Calculated properties

methylated a-SiO<sub>2</sub> (SiOCH model) with 2.8 Si-CH<sub>3</sub> and 1.4 OH per nm², reaction [C2H3O2]* + HfCl4 → Cl* + [C2H3O2]HfCl3 at a full inhibitor layer of acetic acid (bound by AcOH + OH* → C2H3O2* + H2O; 0.7 per nm²), A = 1.45 nm² per cell | rev-vdW-DF2//r²SCAN+rVV10 (remark: not checked against measurements; one patch of a glass that a learned potential made; the slab may have a lower form) | energy of the transition state with respect to the separated reactants: 0.32 eV | surface reaction barrier starting from the adsorbed state: 1.19 eV | final-state energy with products adsorbed, relative to reactants at infinite separation: -0.29 eV | net reaction energy with reactants and products at infinite separation: 0.02 eV